DFT results

According to HSE06+D3(BJ), a neutral Se-on-W antisite (next to 6 S) in WMoSSe₃ (#187) (supercell of 36 atoms) has a computed energy gap between occupied and unoccupied states of 0.000 eV.

At the PBEsol level, Fr₂NaInF₆(110) surface (#225) (t_film = 6.4 Å) shows a surface energy per unit area of 0.32 J/m².